Calculations on the aqueous cleavage of the Sn-O bond of Sn(OH)3-OZn(OH)(H2O)2 (a cluster model of an oxide of In, Ga, Zn or Sn, such as IGZO or ITO) by H2O2 (keeping its O-O bond) (3 additional explicit water molecules, 1 M etchant, pathway in which the metal first binds the incoming group) with ωB97M-V/C-PCM//B3LYP-D4 (remark: this method missed its lab check; the change with temperature is unreliable; the metal has fewer neighbors than in many solids, so may react far more easily than its film; the metal may hold too few waters; ωB97M-V's barriers on metals are below measured ones; forms with a further bridge, which can be much lower, were left out) yield a lg(k/s⁻¹) per bond from Eyring theory at 80 °C and c(etchant) = 1 mol/L of 5.6. Calculations on Ti(CH$_3$)Cl$_3$ + Si → Ti(CH$_3$)Cl$_2$ + SiCl (all species adsorbed on Si/Ti-terminated Ti$_5$Si$_3$(0001)) with RPBE//rev-vdW-DF2 (remark: this method puts whole depositions too far uphill; the program warned about an electronic state) yield a reaction energy relative to isolated adsorbed species, without coadsorbate interactions of -0.36 eV. Calculations on the reaction O-SiHMe(OEt)* + O3 → O-SiMe(OEt)(OOOH)* (oxidant's insertion; following O-H* + SiHMe(OEt)2 → O-SiHMe(OEt)* + EtOH; the grafted Si is bonded to one O of the surface) on α-cristobalite SiO$_2$(101) with 4.9 single Si-OH groups per nm² (lateral cell area of 1.63 nm²) with HSE06-D3(BJ)//r2SCAN+rVV10 (remark: not checked against measurements) yield an E$_{ads}$ of the unreacted molecule (negative = bound) of -0.20 eV, a reaction energy relative to the separated reactants of -3.85 eV and a reaction energy at the most stable site found, from separated reactants to product of -3.98 eV. Calculations on the first intermediate in the aqueous cleavage of the Al-N bond of Al(OH)$_2$(H$_2$O)-NHAl(OH)$_2$(H$_2$O) (a cluster model of AlN) by HF$_2$⁻ with NH$_4$⁺ (3 further explicit waters, etchant at 1 mol/L, its parts already together, a path on which the metal first binds the new group; at this point: with the bond whole and a new group other than water on the metal) with ωB97M-V/SMD//B3LYP-D4 yield a bond order (Wiberg) of the Al–N linkage to the departing fragment of 0.40. With LAK on r2SCAN geometries, we obtain for a Zn atom (bonded to 4 O; 3.63 Å from the defect) at an O vacancy holding two H (charge 0; as two H on metals; the missing O was bonded to 4 In; nearest metals In at 1.7 Å, In at 2.4 Å, In at 2.4 Å, In at 2.8 Å and Zn at 3.7 Å) in amorphous In-Zn oxide (In:Zn = 2:1) (remark: such values missed their lab check; a learned potential made the glass; includes a lasting rearrangement of the glass) a zinc-67 quadrupolar coupling C_Q of 29.9 MHz. With RPBE, we obtain for an O(Al)2 dangling-bond defect near the a-Al$_2$O$_3$/ML-MoS$_2$ interface (1.6 Å into the amorphous Al2O3 from interface 1, total charge 0, reaction: O-H + H′2 → O-H′ + HH′) (remark: one path at one site in one model; an end point may not be fully relaxed; more than one step, with one saddle converged; the path dips below its start; not checked against measurements) a forward energy barrier of 1.48 eV. With rev-vdW-DF2, we obtain for substitutional Pt at the Zr site 1.1 Å below the Si-terminated ZrSi$_2$(021) surface (setting with b > a > c) (remark: this method missed its lab check on pure metals) a substitutional energy of Pt at the Zr site (μ_Pt and μ_Zr from the pure solids) of 1.40 eV and a ΔE$_{seg}$ (this site minus the equivalent site at 4.6 Å depth) of -1.35 eV. With GGA-PBEsol, we obtain for AlV$_2$C (space group P6$_3$/mmc) (MAX phase, shear on the (10$\bar{1}$0) plane in the [$\bar{1}$2$\bar{1}$0] direction, all other stress components relaxed) (remark: the same calculation in r2SCAN missed its lab check) an ideal shear strength (ISS) taken as the first peak in true stress of 24.9 GPa. Calculations on a defect pair of substitutional Se and substitutional Al (SeSi–AlSi) in diamond cubic Si (space group Fd$\bar{3}$m) (spin-polarized, total moment 0 μB at charge state +1 and 1 μB at charge state 0) with HISS (remark: from an extrapolated curve; such barriers missed their lab check, and real ones can be far lower) yield a classical activation energy for electron capture at charge +1, from the CC diagram of 0.18 eV. Calculations on TaC (space group Fm$\bar{3}$m) (under (110)[1$\bar{1}$0] shear, all other stress components relaxed) with r²SCAN (remark: past the first instability in r2SCAN) yield a length of the most stretched Ta–C bond at 24.5% shear strain of 2.617 Å. With PBEsol on r2SCAN geometries, we obtain for interstitially incorporated B in amorphous Ru$_{37}$Ta$_{37}$N$_{26}$ (geometry-optimized from the largest cavities, site average) (remark: the same calculation in r2SCAN missed its lab check; a learned potential made the glass; some hops end in hardly any well; single hops understate the barrier to diffusion) an E$_m$ of the easiest single hop of 1.16 eV and a saddle-point solution energy of the lowest-barrier hop vs. bulk B of 1.22 eV. Calculations on a 2D In$_2$S$_3$ monolayer of the α-In$_2$Se$_3$ structure type (in a form with sixfold metals and the middle anion off-centre, on its own relaxed lattice) with r2SCAN+rVV10 (remark: not checked against measurements) yield a total energy referenced to the polar state of -51.94 meV per 5-atom cell. Calculations on a Cd dopant on a Sr site (CdSr) in Aurivillius-phase Ta$_2$Bi$_2$SrO$_9$ (space group Cmc2$_1$) with r²SCAN (remark: this charge state isn't settled) yield a cadmium Bader net charge at a total defect charge of +2 of 1.40 e. Calculations on an ordered monolayer of the phosphonic acid C11H25O4P (R-PO(OH)2 → RPO3H* + ½ H2, R = 11-hydroxyundecyl) on bare Ni(111) (3.21 molecules per nm², 1 per cell) with rev-vdW-DF2 (remark: not checked against measurements; uncertain by about 0.2 μB) yield an adsorbate-induced shift in the spin moment of the FM slab of 0.1 μB per molecule. Calculations on an O atom (bonded to 3 In; 3.24 Å from the defect) at an O vacancy (charge +2; the missing O was bonded to 4 In; nearest metals In at 1.8 Å, In at 2.3 Å, In at 2.5 Å, In at 2.8 Å and Ga at 3.5 Å) in amorphous InGaO_x (In/Ga = 2/1) with r²SCAN (remark: not checked against measurements; a learned potential made the glass; includes a lasting rearrangement of the glass; without the cell's charged background, about 0.2 eV higher per unit of positive charge; with the core hole its sign may differ) yield an initial-state oxygen 1s core-electron binding energy minus its mean value in the film without defects of -0.74 eV and an O 1s binding energy shift in the initial-state approximation, relative to the same atom without the defect of -0.16 eV. Calculations on the etch step *RuF4 + *F → RuF5(g) (the Ru is an adatom, and takes F from the terrace) on RuAl(110) with 9.0 F per nm² on its terrace (1.00 nm² cell) with rev-vdW-DF2//r2SCAN+rVV10 (remark: not checked against measurements; its electronic state is in doubt; other bonds change too; r2SCAN+rVV10's magnetism here may be an artefact; the initial surface has a lower form; the open-shell product is less sure) yield a reaction energy to the separated products of 4.45 eV.